Calculated properties

When Ca5P8 (C2/m) is calculated with r²SCAN, the position of the strongest infrared absorption band is 467 cm-1, the highest infrared intensity among the vibrational modes is 1218 km/mol, the total intensity of the IR-active modes is 7072 km/mol and the maximum polar LO phonon wavenumber is 497 cm-1.

When LaPdF₆ (lanthanum palladium fluoride) (P-1, triclinic) is calculated with r2SCAN and HSE06, the position of the strongest infrared absorption band is 507 cm-1, the highest infrared intensity among the vibrational modes is 594 km/mol, the total intensity of the IR-active modes is 2436 km/mol and the maximum polar LO phonon wavenumber is 607 cm-1.